Calculated properties

β-gallia [C2/m, #12], point defect Li_i, charge +1, Cs symmetry, atom: the defect's Li, with 4 O and 4 Ga as neighbours / r2SCAN / Einstein frequency along the stiffest axis (all other atoms fixed) 804 cm^-1 / Einstein-oscillator wavenumber ν̃_E for one atom vibrating along its second-stiffest axis in an otherwise rigid lattice 498 cm^-1 / single-atom vibrational frequency in the softest direction with all other atoms frozen 338 cm^-1